{"formula": "tetragonal (P42/nmc) HfO2 with Al on 6.25% of the cation sites and compensating vacancies on 1.56% of the O sites", "case": "clamped to the polar phase's (111) plane at -2% biaxial strain, in its own lowest orientation, one quasi-random Hf30Al2O63 cell", "xc": "r2SCAN+rVV10", "remark": "the tetragonal cell is distorted, and is tetragonal only on average", "volume/cation [Å3]": 32.69, "(σ_xx + σ_yy)/2 with z along the plane normal, tensile positive [GPa]": -3.8}
{"formula": "Ba-substituted polar orthorhombic HfO₂ with Ba on 3.12% of cation sites and 1.56% of the O sites vacant to compensate it", "case": "(001) film at +1% biaxial strain, one quasi-random Hf31BaO63 cell, lowest unconstrained path found for polarization reversal in 32 formula units", "xc": "r2SCAN+rVV10", "cell volume per cation at the saddle point [Å3]": 33.88, "theoretical electronic band gap (at the transition state) [eV]": 4.5}
{"formula": "wurtzite AlN with Sc on 27.1% of the cation sites", "case": "(0001) film at -1% biaxial strain, one quasi-random Al35Sc13N48 cell, lowest unconstrained path found for polarization reversal in 48 formula units", "xc": "r2SCAN+rVV10", "cell volume per cation at the saddle point [Å3]": 22.63, "c/a ratio at the transition state": 1.601, "theoretical electronic band gap (at the transition state) [eV]": 3.5}
{"formula": "P42/nmc tetragonal HfO₂, Al on 6.25% of cation sites, compensating O vacancies on 1.56% of O sites", "case": "stress-free, one quasi-random Hf30Al2O63 cell", "xc": "r2SCAN+rVV10", "remark": "the tetragonal cell is distorted, and is tetragonal only on average", "volume/cation [Å3]": 32.91}
{"formula": "co-substituted orthorhombic HfO₂ (space group Pbcn, No. 60) with 6.25% Sc occupancy of the cation sites and 3.12% F occupancy of the anion sites", "case": "stress-free, one quasi-random Hf30Sc2O62F2 cell", "xc": "r2SCAN+rVV10", "volume/cation [Å3]": 36.45}
{"formula": "wurtzite GaN with B on 25% of the cation sites", "case": "stress-free, one quasi-random Ga36B12N48 cell", "xc": "r2SCAN+rVV10", "volume/cation [Å3]": 19.59, "axial ratio": 1.644, "ū (cell-averaged internal parameter)": 0.3800}
{"formula": "Mg-substituted polar orthorhombic ZrO₂ with Mg on 3.12% of cation sites and 1.56% of the O sites vacant to compensate it", "case": "(001) film at +2% biaxial strain, one quasi-random Zr31MgO63 cell, uniform polarization reversal through the tetragonal structure", "xc": "r2SCAN+rVV10", "remark": "the band's highest image may be no saddle; the tetragonal structure is no minimum here, so the path may pass by others", "cell volume per cation at the saddle point [Å3]": 34.86, "theoretical electronic band gap (at the transition state) [eV]": 4.4}
{"formula": "t-phase Hf₀.₅Zr₀.₅O₂ (space group P42/nmc) with 6.25 cation% Ge", "case": "stress-free, one quasi-random Hf15Zr15Ge2O64 cell", "xc": "r2SCAN+rVV10", "volume/cation [Å3]": 33.21}
{"formula": "Zn-substituted polar orthorhombic Hf₀.₅Zr₀.₅O₂ with Zn on 9.38% of cation sites and 4.69% of the O sites vacant to compensate it", "case": "stress-free, one quasi-random Zr15Hf14Zn3O61 cell", "xc": "r2SCAN+rVV10", "volume/cation [Å3]": 33.29, "mean polar shift of the anions from ideal fluorite positions [Å]": 0.242}
{"formula": "Ta- and N-doped o-ZrO₂ (Pca2₁), Ta on 6.25% of cation sites and N on 3.12% of anion sites", "case": "stress-free, one quasi-random Zr30Ta2O62N2 cell", "xc": "r2SCAN+rVV10", "volume/cation [Å3]": 33.76, "mean polar shift of the anions from ideal fluorite positions [Å]": 0.284}
{"formula": "B-substituted polar orthorhombic HfO₂ with B on 6.25% of cation sites and 1.56% of the O sites vacant to compensate it", "case": "stress-free, one quasi-random Hf30B2O63 cell, lowest unconstrained path found for polarization reversal in 32 formula units", "xc": "r2SCAN+rVV10", "cell volume per cation at the saddle point [Å3]": 33.16, "theoretical electronic band gap (at the transition state) [eV]": 4.2}